DFT results

According to transition-state theory on r2SCAN+rVV10, a single Pb adatom on Ru(0001) (remark: this method missed its lab check on barriers; the program warned about an electronic state; only a scale, as the barrier is under 3 kT) has a jump rate per path along the easiest diffusion direction at 25 °C of 9.3e+10 s⁻¹, a jump rate per path along the easiest diffusion direction at 100 °C of 1.4e+11 s⁻¹, a jump rate per path along the easiest diffusion direction at 250 °C of 2.3e+11 s⁻¹ and a jump rate per path along the easiest diffusion direction at 400 °C of 3e+11 s⁻¹. At the transition-state theory on r2SCAN+rVV10 level, a single Co adatom on the Cu_0.75Ge_0.25 top layer of Cu(111) (remark: not checked against measurements; the added element's arrangement is assumed; only a scale, as the barrier is under 3 kT) shows a jump rate per path along the easiest diffusion direction at 25 °C of 1.9e+11 s⁻¹, a jump rate per path along the easiest diffusion direction at 100 °C of 3e+11 s⁻¹, a jump rate per path along the easiest diffusion direction at 250 °C of 5.3e+11 s⁻¹ and a jump rate per path along the easiest diffusion direction at 400 °C of 7.3e+11 s⁻¹. At the transition-state theory on RPBE with r2SCAN+rVV10's prefactor level, an adsorbed Au monomer on compressively strained Ta(110) (3%, biaxial) (remark: not checked against measurements) shows a jump rate per path along the easiest diffusion direction at 25 °C of 1.4e+06 s⁻¹, a jump rate per path along the easiest diffusion direction at 100 °C of 2e+07 s⁻¹, a jump rate per path along the easiest diffusion direction at 250 °C of 4.3e+08 s⁻¹ and a jump rate per path along the easiest diffusion direction at 400 °C of 2.4e+09 s⁻¹.